Simulation summary

Task: estimate the r2SCAN result for GdZnSn₂ in P4/nmm.
Answer: average self-force constant of Gd 101 N/m, average self-force constant of Zn 59 N/m and average self-force constant of Sn 84 N/m

Task: estimate the r2SCAN result for TbBi2O4Cl in P4/mmm.
Answer: highest polar longitudinal optical phonon frequency 547 cm⁻¹

Q: What does r2SCAN give for hexagonal lithium cadmium borate (at T = 600 K)?
A: The 3rd-order/2nd-order force ratio in percent for thermal displacements with classical statistics is 23, the four-phonon share of heat-carrying phonon scattering in per cent is 27 and the percentage contribution of tunneling to thermal conductivity is 17.

Task: estimate the r²SCAN+rVV10 result for defect chalcopyrite CdAl2Se4 in I-4.
Answer: Cd-projected mean phonon frequency 100 cm⁻¹, Al-projected mean phonon frequency 314 cm⁻¹ and Se-projected mean phonon frequency 149 cm⁻¹